Within r²SCAN, Cu2Au8Ge [Immm] is found to have a resistivity–mean free path product along the worst axis of 16.4 ×10⁻¹⁶ Ω m².
Y2AgAl [Pmma] was studied in r²SCAN, where its resistivity–mean free path product along the worst axis equals 23.4 ×10⁻¹⁶ Ω m².
Ti2FeNiPd2Al2 [P-4m2] was studied in r²SCAN, where its resistivity–mean free path product along the worst axis equals 13.7 ×10⁻¹⁶ Ω m².
Within r2SCAN+rVV10, AuSb [Cmcm] is found to have a resistivity–mean free path product along the worst axis of 24.8 ×10⁻¹⁶ Ω m².
Within r²SCAN, tetragonal Cr3MnIr12 [P4/mmm] is found to have a resistivity–mean free path product along the worst axis of 11.1 ×10⁻¹⁶ Ω m² and a charge-current spin polarization Pj of 16 %.
Within r2SCAN+rVV10, Sr8Pd2P [C2/m] is found to have a resistivity–mean free path product along the worst axis of 49.2 ×10⁻¹⁶ Ω m².
Within r²SCAN, tetragonal Sr2LaAu2 [P4/mbm] is found to have a resistivity–mean free path product along the worst axis of 26.1 ×10⁻¹⁶ Ω m².
Within r²SCAN, LaPt2Ga [Pnma] is found to have a resistivity–mean free path product along the worst axis of 37.6 ×10⁻¹⁶ Ω m².